First-principles data

DD-PBE0 run on O interstitial in amorphous In-Ga-Zn-O (In:Ga:Zn = 5:1:3), at a site where it rests at charge 0 as a peroxide ion, with O bonded to Zn at 2.02 Å, Zn at 2.10 Å, In at 2.23 Å, and O bonded to Zn at 2.00 Å, In at 2.31 Å (remark: a learned potential made the glass; not checked against measurements, and a related check on crystals missed; a single hole may be bound too weakly; one site in one model) finished: transition level below conduction band (0/-1) = 1.00 eV, transition level below conduction band (-1/-2) = 1.35 eV, transition level above valence band (0/-1) = 1.85 eV, transition level above valence band (-1/-2) = 1.50 eV
DFT-r2SCAN run on O interstitial in amorphous In-Ga-Zn-O (In:Ga:Zn = 1:2:1), at a site where it rests at charge 0 as a peroxide ion, with O bonded to Zn at 2.04 Å, Zn at 2.04 Å, Zn at 2.05 Å, and O bonded to Ga at 2.01 Å, In at 2.20 Å (remark: a learned potential made the glass; not checked against measurements, and a related check on crystals missed; a single hole may be bound too weakly; one site in one model) finished: transition level below conduction band (0/-1) = 0.68 eV, transition level above valence band (0/-1) = 0.89 eV